Calculated properties

- Bi4Ti3O12 (Aea2): DFT (r2SCAN) energy above hull 14 meV/atom, cohesive energy 5.29 eV/atom, density 7.80 g/cm³, formation energy with spin-orbit coupling -2.177 eV/atom; vs experimental value: density = 7.85 g/cm³ (orthorhombic)
- NaLiH$_{2}$ (R-3m): DFT (r2SCAN) energy above hull 44 meV/atom, cohesive energy 2.17 eV/atom, density 1.21 g/cm³